Calculated properties

[HSE06] Ge dangling bond (backed by three O) with added O near the interface of GeO2 on Ge(001), at a depth of 3.6 Å in amorphous GeO2 from interface 2 (remark: one site in one model; a lower structure may be missing; the passivant also bonds to other atoms; its rebonding leaves an atom further out short of a bond; this method missed its lab check): trap energy ET − EV for the +1/0 transition, referenced to the Ge valence band = 0.28 eV, trap energy ET − EV for the 0/-1 transition, referenced to the Ge valence band = 0.44 eV
[TASK] near-interface O vacancy in HfO2/Ge(001), 0.4 Å into the amorphous HfO2 from interface 1, the upper (001) face of Ge against HfO2, at a site bonded to 2 Ge + 1 Hf (remark: one site in one model; one charge is only metastable; includes a wider rearrangement of the stack; the same calculation in HSE06 missed its lab check): trap energy ET − EV for the 0/-1 transition, referenced to the Ge valence band = 1.05 eV
[r2SCAN] regular Ge-Si bond near the SiO2/Ge(001) interface, a-SiO2 side, 0.2 Å from interface 2, local coordination 2 Ge + 1 O + 1 Si (remark: one site in one model; one charge is only metastable; a lower state of another sort isn't counted; includes a wider rearrangement of the stack; the defect moves or rebonds away from this site; the same calculation in HSE06 missed its lab check): trap energy ET − EV for the +1/0 transition, referenced to the Ge valence band = -0.33 eV
[HSE06] H_i in the interfacial region of Al2O3 on Ge(001), 0.7 Å into the amorphous Al2O3 from interface 1, the upper (001) face of Ge against Al2O3, bonded to 1 O at charge +1, bonded to 1 O at charge -1 (remark: one site in one model; one charge is only metastable; includes a wider rearrangement of the stack; the H stays a proton, with its electrons on the stack's own atoms; its depth differs with its charge; this method missed its lab check): trap energy ET − EV for the +1/0 transition, referenced to the Ge valence band = 1.89 eV, trap level depth Ec − Et for the +1/0 transition, relative to Ec of germanium = -1.23 eV, ε(+1/0) − E_VBM, a-Al2O3 = 4.17 eV, energy from the +1/0 transition level up to the amorphous Al2O3 CBM = 1.27 eV, trap energy ET − EV for the 0/-1 transition, referenced to the Ge valence band = -1.10 eV, trap level depth Ec − Et for the 0/-1 transition, relative to Ec of germanium = 1.76 eV